Computed values

Calculations on monoclinic ZrSc₄O (C2/c) with LDA (remark: doubtful: it includes the strain energy of another functional's geometry) yield a formation energy per atom of -1.14 eV/atom.
With PBEsol, we obtain for trigonal IrBaGeO₆ (P312) (+2% biaxial strain in (0001), no Poisson relaxation) a D(E) averaged from about 0.2 eV below to about 0.2 eV above E_F of 0.618 states/eV per atom, a spin polarisation in the vicinity of the Fermi level of 32.88 % and a maximum local spin moment of 0.956 μ_B.
Calculations on orthorhombic AlIr₆Li₅ (Immm) with HSE06 yield a D(E) averaged from about 0.4 eV below to about 0.4 eV above E_F of 0.663 states/eV per atom.
With PBEsol, we obtain for cubic Co₂Ni (Fd-3m) (with the lattice vectors of RhCo₂) an average nearest-neighbour interatomic distance of 2.449 Å and an average distance from the Ni site to its 16 nearest neighbors of 2.746 Å.